{"formula": "Pb2SO5", "sg": "C2/m, No. 12", "case": "biaxially strained by +1% in the (001) plane", "xc": "r2SCAN", "calculated band gap Eg [eV]": 3.6}
{"formula": "Ba2TiSnO6", "sg": "Fm-3m", "xc": "r2SCAN", "average volume per atom [A^3/atom]": 13}